Simulation summary

At the LDA level, layered hexagonal (held flat) AlN with Sc on 25% of the cation sites (clamped to the wurtzite phase's (0001) plane at -2% biaxial strain, one quasi-random Al36Sc12N48 cell) (remark: not checked against measurements) shows a relative energy with respect to the wurtzite film of 394.9 meV per formula unit.
According to r2SCAN + defect scattering theory, Cl incorporated on the Al sublattice in Al2Au (space group Fm-3m) (remark: not checked against measurements; spin-orbit coupling would change it) has a residual resistivity per atomic percent in the dilute limit of 15.7 μΩ cm per at.%.